{"formula": "Pb2GeSi", "sg": "C222", "xc": "PET-MAD-S 1.6 (machine-learned potential)", "mean atomic volume [A^3/atom]": 25.2}